{"compound": "TaAs", "space_group": "I41md", "system": "free-standing 1.24 nm diameter [100] nanowire, 24 atoms per repeat, as Ta12As12", "method": "DFT (r2SCAN)", "remark": "partly reconstructed from the ideal cut; magnetic here, unlike the bulk, perhaps spuriously; another spin state competes; another spin state is nearly tied, and may conduct very differently", "lowest atomic magnetic moment (negative if opposed to the largest) [μB]": -0.02, "net sum of the atomic magnetic moments (per 24-atom cell) [μB]": 0.77}
{"compound": "ferroelectric LN", "system": "point defect Fe_i", "method": "DFT (r2SCAN)", "remark": "the guest may have taken a host atom's site", "distance from the Fe atom to its nearest neighbour, O (charge +5) [Å]": 1.80, "distance from the Fe atom to its nearest neighbour, O (charge +3) [Å]": 1.94, "distance from the Fe atom to its nearest neighbour, O (charge +2) [Å]": 2.03, "distance from the Fe atom to its nearest neighbour, O (charge +1) [Å]": 2.00}
{"compound": "dissociation of adsorbed SiBr2CH3 into adsorbed CH3 and SiBr2 on the Si-terminated Mo5Si3(110) surface", "method": "r2SCAN+rVV10//rev-vdW-DF2", "remark": "the same calculation in rev-vdW-DF2 missed its lab check", "activation barrier from the adsorbed reactant [eV]": 1.19}
{"compound": "vapor-phase conversion of RhCl3 into RhH(SH)Cl3 via H2S oxidative addition", "method": "transition-state theory with Eckart tunneling on ωB97M-V//ωB97X-D3(BJ)", "remark": "this method missed its lab check on rates; a ground state's spin is unsure; needs a change of spin, so may be far slower; another path, which needs no crossing of spins, may set the rate; may be far slower at low pressure", "log10 of the reaction probability per collision (100 °C, triplet path, high-pressure limit)": -8.6, "log10 of the reaction probability per collision (200 °C, triplet path, high-pressure limit)": -7.6, "log10 of the reaction probability per collision (300 °C, triplet path, high-pressure limit)": -6.9, "log10 of the reaction probability per collision (400 °C, triplet path, high-pressure limit)": -6.3}
{"compound": "reactant complex of the gas-phase oxidative addition Ir(Me-amd)(CO)2 + N2H4 → Ir(Me-amd)(NH2)2(CO)2", "system": "singlet; Me-amd: N,N'-dimethylacetamidinate", "method": "ωB97X-D3(BJ)", "N-N distance (bond that the reaction breaks) [Å]": 1.43, "N-N Mayer bond order (bond that the reaction breaks)": 1.08, "Ir-N distance (shorter bond that the reaction forms) [Å]": 3.63, "Ir-N Mayer bond order (shorter bond that the reaction forms)": 0.00, "Ir-N distance (longer bond that the reaction forms) [Å]": 4.18, "Ir-N Mayer bond order (longer bond that the reaction forms)": 0.00}
{"compound": "elementary step hfac* + N2H4* → H(hfac)* + NH2NH* over Rh(100)", "system": "Hhfac: hexafluoroacetylacetone (enol), hfac: hexafluoroacetylacetonate", "method": "optB88-vdW//rev-vdW-DF2", "remark": "not checked against measurements", "reaction energy (each species adsorbed separately) [eV]": -0.36}
{"compound": "the reaction 1/2 [CoCl2]2(g) + SiH4(g) → Co(s) + SiCl2(g) + 2 H2(g)", "method": "rev-vdW-DF2", "remark": "this method missed its lab check, putting depositions too far uphill", "electronic reaction energy [eV]": -0.92, "reaction free energy with each gas at 1 bar (200 °C) [eV]": -1.78, "reaction free energy with each gas at 1 bar (300 °C) [eV]": -1.94, "reaction free energy with each gas at 1 bar (400 °C) [eV]": -2.11}
{"compound": "added chlorine atom in amorphous W36Si14N50", "system": "in one cell, at the most stable site, with nearby atoms W 2.51, N 2.67, N 2.69, W 2.72, N 2.82 Å away, without zero-point energy", "method": "DFT (r2SCAN)", "remark": "not checked against measurements; a cell of the glass isn't fully settled; a learned potential made the glass", "solution energy at the most stable site (per atom, from Cl2 gas) [eV]": -1.13}
{"compound": "gaseous Zr(NMe2)4", "system": "name: tetrakis(dimethylamido)zirconium (TDMAZ)", "method": "G0W0@ωB97X-D3(BJ)//ωB97X-D3(BJ)", "remark": "not checked against measurements", "binding energy of occupied level 13 (counted from the highest, with levels of like energy grouped) [eV]": 26.7, "binding energy of occupied level 14 (counted from the highest, with levels of like energy grouped) [eV]": 35.5}
{"compound": "bare monoclinic ZrO2(001)", "system": "ordered monolayer of the thiol C6H6S (R-SH → RS* + H*, R = phenyl, H* on a surface anion), 3.73 molecules per nm², 1 per cell", "method": "BEEF-vdW on rev-vdW-DF2 geometries", "remark": "not checked against measurements; the surface may rebuild to a lower form", "reaction energy per molecule (from the uncoated surface and the gas, negative if favourable) [eV]": -0.93}
{"compound": "Al2O3 on (001)-oriented Si", "system": "Al atom (bonded to 4 O at 1.69 to 1.82 Å; 3.3 Å from the defect's centre; 2.7 Å into the amorphous Al2O3 from the interface) at a Si dangling bond (backed by two Si and one O) with P in place of the Si (charge 0; 0.5 Å into the Si from the interface) in a stack", "method": "r2SCAN ΔSCF on HSE06 geometries", "remark": "atoms' shifts narrowly missed their lab check; one small model of the interface; the frozen core made Al's shifts 12% off in test molecules", "core-level Al 2p binding-energy shift (relative to the mean line inside the amorphous Al2O3 without the defect) [eV]": -0.98}
{"compound": "Si3N4 (amorphous, surface NH2: 4.3 nm⁻², surface NH: 4.3 nm⁻²)", "system": "band of the antisymmetric N-H stretch of hydrogen-bonded NH2 bonded to Si (one mode per cell) at the reacting site before the step N-H* + Hf(NMe2)4 → N-Hf(NMe2)3* + HNMe2, 1.2 nm² cell", "method": "rev-vdW-DF2", "remark": "such values missed their lab check in r2SCAN+rVV10; one small patch, and a learned potential made the glass", "harmonic wavenumber [cm-1]": 3533}